Simulation summary

PH3 adsorbate on NiAl(100), Al-terminated was studied in detailed balance with unit sticking on r2SCAN+rVV10//rev-vdW-DF2 (remark: the same calculation in rev-vdW-DF2 missed its lab check on binding energies), where its log10 of the desorption rate constant in s⁻¹ (200 °C) equals 5.8, its log10 of the desorption rate constant in s⁻¹ (300 °C) equals 7.4 and its log10 of the desorption rate constant in s⁻¹ (400 °C) equals 8.5.
Al(acac)I2 adsorbed on Al/Cu-terminated η2-CuAl(001) (axes b < c < a) (acac: acetylacetonate) was studied in detailed balance with unit sticking on rev-vdW-DF2 (remark: this method missed its lab check on binding energies; some starts fell apart, so it may be short-lived), where its log10 of the desorption rate constant in s⁻¹ (200 °C) equals -4.9, its log10 of the desorption rate constant in s⁻¹ (300 °C) equals -0.5 and its log10 of the desorption rate constant in s⁻¹ (400 °C) equals 2.5.